Calculated properties

B3LYP-D4/C-PCM with no outer waters gives aqueous-phase [Pt(C2H3N3)2(H2O)2]2+ (square planar, singlet, ligand bound by 2 ring N, protonated at ring N ×2; ligand, in any protonation state: 1,2,4-triazole) a shortest bond length from Pt to the ligand's ring N of 1.988 Å, a longest bond length from Pt to the ligand's ring N of 1.998 Å and a Pt–Ow bond distance of 2.080 Å.